First-principles data

formula & case & theory & remark & result \\
\hline
Ge(001) with an overlayer of GeO$_{2}$ & Ge atom (bonded to 3 Ge at 2.46 to 2.52 Å; 0.0 Å from the defect's centre; 0.6 Å into the Ge from the interface) at a Ge dangling bond (backed by three Ge) (charge -1; 0.6 Å into the Ge from the interface) in a stack & PBEsol ΔSCF on HSE06 geometries & atoms' shifts narrowly missed their lab check; one small model of the interface & Ge 2p core-level shift relative to the same atom in the defect-free structure -0.78 eV; Ge 2p ΔBE, initial-state part (with defect minus without, same atom) -0.68 eV; final-state relaxation contribution to the Ge 2p BE shift vs. the same atom with no defect -0.10 eV \\
La$_{2}$O$_{3}$ in non-crystalline form & reaction La-O + NH3 → La-NH2 + H-O of one molecule with one La-O bond, for one 2.36 Å bond chosen as representative, with 6 O around the La under attack and 4 La around the leaving O, at 100°, 120° and 133° to the bond & r2SCAN+rVV10 & barely checked against measurements; a learned potential made the glass; other bonds change too; probably about 0.2 eV too low, to judge by coupled cluster on molecules; the search is unsure in glasses with a metal; the attacked bond doesn't fully break; a higher saddle may lie on the way & transition-state energy relative to the gas-phase molecule and pristine glass 0.99 eV \\
Si(111), with one OH on each top Si atom & ordered monolayer of the silanetriol C10H7F17O3Si (O-H* + R-Si(OH)3 → O-Si(OH)2R* + H2O, R = 1H,1H,2H,2H-perfluorodecyl), 2.61 molecules per square nanometre, with 1 in the computational cell & r2SCAN+rVV10 on rev-vdW-DF2 geometries & this kind of calculation missed its lab check; such changes were mostly too negative; the silanes aren't cross-linked & ΔΦ (vacuum level shift, no band bending) 0.42 eV \\
reaction HfH(cyclo[CCHCHCHCH])(NH)Cl* → Hf(cyclo[CCHCHCHCH])(NH)Cl* + H* on Hf/N-terminated HfN(100) & - & harmonic transition-state theory on RPBE//rev-vdW-DF2 & - & 200 °C forward rate constant, log10(k/s⁻¹) 8.3; 300 °C forward rate constant, log10(k/s⁻¹) 9.0; 400 °C forward rate constant, log10(k/s⁻¹) 9.6; log10 of the reverse rate constant in s⁻¹ at 300 °C, per site at unit coverages 9.1 \\
amorphous indium gallium oxide with an atomic In:Ga ratio of 1:5 & In atom (neighbours O at 2.07, 2.09, 2.10, 2.11 and 2.33 Å; nearest metal Ga at 2.99 Å; 2.66 Å from the defect) at interstitial H (charge +1; as a hydroxyl; nearest metals Ga at 2.3 Å, In at 2.4 Å, Ga at 2.5 Å, In at 2.7 Å and Ga at 2.8 Å) & r2SCAN ΔSCF & not checked against measurements; a learned potential made the glass; without the cell's charged background, about 0.2 eV higher per unit of positive charge & ΔBE(In 3d) relative to the In mean in the defect-free film -0.12 eV \\
F occupying the oxygen site in amorphous 3:1:1 In-Ga-Zn oxide & at the position of a host O atom formerly bound to In (2.06 Å), In (2.06 Å) and In (2.17 Å) & DD-PBE0 & a learned potential made the glass; not checked against measurements; one site in one model; it settled at another place or with other bonds; includes a lasting rearrangement of the glass & Fermi level, counted upwards from the conduction band minimum, at which the ion takes two electrons and parts into a neutral O vacancy and a distant ion (charge +1) 0.23 eV \\
the aqueous oxidation of the Si-Si bond of SiF3-SiH2PH2 (a cluster model of phosphorus-doped silicon) by H2O2 & 3 further explicit waters, etchant at 1 mol/L, multistep oxidation & ωB97M-V/C-PCM//B3LYP-D4 & this method missed its lab check & ΔG‡(25 °C, largest rise from reactants or any earlier minimum) 66.7 kJ mol⁻¹; log10 of the Eyring rate constant per bond (s⁻¹) at 25 °C and 1 M etchant 1.1 \\
the second intermediate in the aqueous cleavage of the Si-Sb bond of Si(OH)3-SbH2 (a cluster model of antimony-doped silicon) by HF & 3 further explicit waters, etchant at 1 mol/L, associative path; at this point: with the bond broken and a new group on the center & B3LYP-D4/C-PCM & - & r(Si–Sb_leaving) 4.816 Å; d(Si–F) of the new bond 1.608 Å; angle of the new bond relative to the bond to the leaving group 130 degrees \\
Si dangling bond (backed by two C and one N) with P substituted for the Si, near the interface of nitrided SiO$_{2}$ on 4H-SiC(11$\bar{2}$0) & interface 1, 0.7 Å inside the 4H-SiC & HISS & one site in one model; not checked against measurements & passivation reaction energy (negative if exothermic) exchanging atoms with black P and Si (Fermi level at mid-gap of 4H-SiC) 0.02 eV \\
α-cristobalite SiO$_{2}$(101) terminated by 4.9 non-geminal single silanol groups per nm² & reaction O-Hf(C5H5)2Me* + H2O → O-Hf(C5H5)2(OH)* + CH4 (co-reactant's ligand exchange; following O-H* + HfCp2Me2 → O-Hf(C5H5)2Me* + CH4; the grafted Hf is bonded to one O of the surface), in-plane supercell area 1.63 nm² & r2SCAN+rVV10 & - & new Hf-O bond length in the product 2.06 Å; new H-O bond length in the product 0.99 Å \\
bilayer of boron phosphide on MoSSe (Se-Mo-S from the bottom) midway between AbA Ba and AbA Cb stacking & sites labeled bottom to top, uppercase for anions and lowercase for cations, strained to the same lattice parameter & rev-vdW-DF2 & not checked against measurements & dipole potential step (upper vacuum relative to lower vacuum) -527.0 mV \\
O interstitial defect in amorphous InGaZnO$_{4}$, cooling rate = 3 K/ps & at a site where it rests at charge 0 as a peroxide ion, with O bonded to Ga at 2.01 Å, In at 2.19 Å, In at 2.30 Å, and O bonded to Zn at 1.96 Å, In at 2.42 Å, Fermi level at the conduction band minimum, against ½O2 & hybrid DFT (HSE06) & a learned potential made the glass; not checked against measurements, and a related check on crystals missed; a single hole may be bound too weakly; one site in one model & defect formation energy E^f[X^q] for q = -1 0.47 eV \\
interstitial H near the interface of Al2SiO5 on GaN(0001) & 0.3 Å into the GaN from interface 2, the N face, (000-1), of GaN against Al2SiO5, bonded to 1 N at charge +1, bonded to 1 Si at charge -1, Fermi level at the VBM of GaN, against H2 molecules & HISS & one site in one model; the H stays a proton, with its electrons on the stack's own atoms; not checked against measurements & E^f (q = 0) 1.51 eV \\
hydroxylated m-HfO$_{2}$($\bar{1}$11) surface with terminal OH, bridging OH and H$_{2}$O coverages of 2.3, 2.3 and 2.3 nm⁻² & C atom (in C2H6Al; bonded to 3 H and Al; C-Al 1.96 Å) of the adsorbed product of the step O-H* + AlMe3 → O-AlMe2* + CH4, surface concentration Γ = 0.76 nm⁻² & HSE06 ΔSCF on r2SCAN+rVV10 geometries & its lab check passed, but had no case like this; the product may have lower forms & C 1s binding energy (referenced to the vacuum level of the adsorbate-free surface, calibrated to one measured line) 288.09 eV \\
non-crystalline HfO$_{2}$ layer over a non-crystalline InGa$_{3}$Zn$_{2}$O$_{8}$ underlayer & added F atom (bonded to 1 Zn at 2.09 Å and 2 Hf at 2.19 to 2.52 Å; 0.2 Å into the amorphous HfO2 from the interface) at an O vacancy with added 2 F (charge 0; 1.4 Å into the amorphous HfO2 from the interface) in a stack & PBEsol ΔSCF on HSE06 geometries & atoms' shifts narrowly missed their lab check; one small model of the interface; includes a wider rearrangement of the stack & core-level F 1s binding energy (on a scale that puts the mean O 1s line of the amorphous HfO2 at 531 eV, calibrated to one measured line of each element) 685.32 eV \\
bare Cu(111) & Cl atom (in Cl3W; bonded to W; one of 3 alike) of the adsorbed product of the step WCl4* → WCl3* + Cl* (earlier: WCl5 dissociates at its bond to Cl), coverage 1.14 per nm² & r2SCAN ΔSCF on r2SCAN+rVV10 geometries & not checked against measurements; the product may have lower forms & ΔBE(Cl 2p3/2) vs. Cl bonded to H in HCl(g) (adsorbate-free surface work function Φ added) -3.88 eV; Cl 2p3/2 BE shift, initial-state part (adsorbate-free surface WF added, reference: Cl bonded to H in gas-phase HCl) 0.50 eV; electronic relaxation part of the work-function-corrected chlorine 2p3/2 XPS shift vs. Cl attached to H in HCl vapour (Φ of the adsorbate-free surface added) -4.38 eV \\
Nb_3 cluster on the clean GaN(10$\bar{1}$0) surface & best structure from the search, no reaction with the substrate & rev-vdW-DF2 & the same calculation in r2SCAN+rVV10 missed its lab check; the intact adatom is only metastable; rests on an intact structure that is metastable against reacting with the surface; the flat form isn't level & E$_{detach}$ (one atom to an isolated adatom) 0.75 eV \\
amorphous gallium zinc oxide with an atomic Ga:Zn ratio of 2:1 & Zn atom (bonded to 5 O; to 6 O without the defect; 2.43 Å from the defect) at an O vacancy (charge +2; the missing O was bonded to 2 Ga and 1 Zn; nearest metals Zn at 2.4 Å, Ga at 2.5 Å, Ga at 2.8 Å, Ga at 2.9 Å and Zn at 3.3 Å) & DFT (r2SCAN) & not checked against measurements; a learned potential made the glass; without the cell's charged background, about 0.2 eV higher per unit of positive charge; with the core hole its sign may differ & initial-state Zn 1s binding energy relative to the average for zinc in the defect-free film -0.09 eV; Zn 1s BE shift (initial state only, same atom, defective minus pristine) 0.26 eV \\
reaction Rh(acac)(cod)* → Rh(acac)* + cod* on Rh(211) precovered with 7.3 CO per nm² & 1.78 nm² cell, acac: acetylacetonate, cod: 1,5-cyclooctadiene & rev-vdW-DF2 & DFT didn't follow the whole path & rhodium-carbon distance in the activated complex (bond being broken) 2.47 Å; absolute value of the transition-state imaginary frequency, frozen slab 58 cm^-1; net Bader charge of the adsorbate at the transition state 0.57 e; ΔZPE‡ (forward) -0.09 eV \\
rock-salt MgO & pair made of a titanium atom occupying a magnesium lattice site and the hydrogen interstitial (Ti$_{Mg}$–H$_{i}$), lowest-energy configuration for each charge state & hybrid DFT (HSE06) & not checked against measurements & trap level E$_{t}$ − E$_{v}$ (+/0) 4.05 eV; dε(+1/0)/dP, referenced to the VBM 16 meV/GPa; d(E$_{C}$ − E$_{T}$)/dp, +1/0 level 48 meV/GPa \\
NH$_{2}$- and NH-covered beta-phase Si$_{3}$N$_{4}$(0001) (6.0 and 6.0 per nm², respectively) & C atom (in a molecule with no bond to the surface; bonded to 3 H and N; one of 10 alike) of intact adsorbed Ta(NMe2)5, surface concentration Γ = 0.67 nm⁻² & PBEsol ΔSCF on r2SCAN+rVV10 geometries & its lab check passed, but had no case like this & C 1s binding energy (referenced to the vacuum level of the adsorbate-free surface, calibrated to one measured line) 289.90 eV \\
amorphous indium gallium oxide with an atomic In:Ga ratio of 1:2 & In atom (neighbours O at 2.05, 2.06, 2.10, 2.18 and 2.27 Å; nearest metal Ga at 3.25 Å; 2.58 Å from the defect) at interstitial H (charge +1; as a hydroxyl; nearest metals Ga at 2.4 Å, In at 2.6 Å, Ga at 3.1 Å, Ga at 3.2 Å and In at 3.2 Å) & r2SCAN ΔSCF & not checked against measurements; a learned potential made the glass; includes a lasting rearrangement of the glass; without the cell's charged background, about 0.2 eV higher per unit of positive charge & ΔBE(In 3d) relative to the In mean in the defect-free film 0.29 eV \\
conversion of adsorbed Al(CH$_{3}$)$_{2}$Cl and adsorbed NiCl$_{2}$ into adsorbed Al(CH$_{3}$)$_{2}$Cl$_{2}$ and adsorbed NiCl on Al/Ni-terminated NiAl(110) & - & rev-vdW-DF2 & this method puts whole depositions too far uphill & surface reaction energy ΔE, each adsorbate in its own cell 0.20 eV \\
gas-phase dissociative electron attachment e⁻ + ScCl2(NMe2) → ScCl2 + NMe2⁻ & - & ωB97M-V//ωB97X-D3(BJ) & not checked against measurements; unsure, as CCSD(T) disagrees & 0 K thermochemical threshold energy 3.35 eV \\
the gas-phase protolysis MoH3Cl + H2 → MoH4 + HCl & - & ωB97X-D3(BJ) & - & reaction entropy ΔS$_{r}$ (298 K, 1 bar) 7.5 J/(mol K); ZPE contribution to the enthalpy of reaction 3.6 kJ mol⁻¹ \\
corundum (Al$_{2}$O$_{3}$) & pair made of a carbon atom occupying an aluminum lattice site and a gallium atom occupying an aluminum lattice site (C$_{Al}$–Ga$_{Al}$), lowest-energy configuration for each charge state & DFT (r2SCAN) & not checked against measurements & trap level E$_{t}$ − E$_{v}$ (2+/+) 0.04 eV; dε(+2/+1)/dP, referenced to the VBM -8 meV/GPa; d(E$_{C}$ − E$_{T}$)/dp, +2/+1 level 57 meV/GPa \\
Sc in place of one Ti atom 0.8 Å below the Si/Ti-terminated TiSi(210) surface & axes b < c < a & r2SCAN+rVV10 on rescaled rev-vdW-DF2 geometries & the same calculation in rev-vdW-DF2 missed its lab check on pure metals & ΔE$_{sub}$ (Sc from Sc(s), Ti to Ti(s)) 0.01 eV; E$_{segr}$ from a like site at 5.1 Å depth to this site (negative if exothermic) -0.25 eV \\
formation of solid ZrSi$_{2}$ from ZrF$_{4}$(g) and 3 SiH$_{3}$CH$_{3}$(g) with release of SiF$_{4}$(g), 3 H$_{2}$(g) and 3 CH$_{4}$(g) & - & RPBE//rev-vdW-DF2 & this method missed its lab check, putting depositions too far uphill & E$_{elec}$(products) − E$_{elec}$(reactants) -1.03 eV; Gibbs free energy of reaction at 200 °C and 1 bar partial pressure of each gas -2.07 eV; Gibbs free energy of reaction at 300 °C and 1 bar partial pressure of each gas -2.30 eV; Gibbs free energy of reaction at 400 °C and 1 bar partial pressure of each gas -2.54 eV \\
In2O3 (Ia-3) with P on 3.12% of the In sites (9.5×10²⁰ cm⁻³) & periodic array of neutral dopants, site beside 6 O, at the undoped r2SCAN lattice, site symmetry 2, no spin-orbit coupling & TASK on r2SCAN geometries & not checked against measurements & E$_{F}$ relative to the CB edge (undoped host, rigid bands, equal number of added electrons) 1.593 eV; Fermi-level density of states N(E$_{F}$) for the same number of electrons in rigid host bands 2.4e+21 per eV per cm³ \\
self-supported h-BN sheet one atomic layer thick & one impact of a neutral 5 eV H atom, incident along the normal, aimed at a point 0.1 Å from the highest B atom, on a line that passes 0.10 Å from B at the top and 1.38 Å from N at the top, slab at 0 K & r2SCAN molecular dynamics & one trajectory, not a mean & maximum depth d$_{max}$ of H below the topmost host atom (negative above it) -0.82 Å; minimum projectile–B distance along the trajectory 0.83 Å; minimum projectile–N distance along the trajectory 1.61 Å; maximum recoil energy E$_{r}$,max of B slab atoms 0.55 eV; maximum recoil energy E$_{r}$,max of N slab atoms 0.14 eV \\
dissociation of adsorbed N$_{2}$H$_{4}$ into 2 adsorbed NH$_{2}$ on Mo(321) at an I precoverage of 6.3 nm⁻² & 1.11 nm² cell & r2SCAN+rVV10//rev-vdW-DF2 & the same calculation in rev-vdW-DF2 missed its lab check on clean surfaces' barriers; the barrier may be too high, as the path starts above the reactants' lowest state & forward activation barrier from the adsorbed reactant 0.79 eV; reverse barrier height, E$_{b}$,rev, from products at infinite separation on the surface 3.78 eV; change in transition-state energy from the clean surface, with both energies relative to the gas 1.10 eV \\
Ru(cymene)(chd) adsorbed on Ru(0001) precovered with 5.0 O per nm² & 1.59 nm² cell, chd: 1,3-cyclohexadiene, cymene: p-cymene & rev-vdW-DF2 & this method missed its lab check on clean surfaces & adsorption energy ΔE$_{ads}$ (exothermic negative) -1.48 eV; coverage-induced change in adsorption energy from the clean surface (positive if weaker) 0.35 eV \\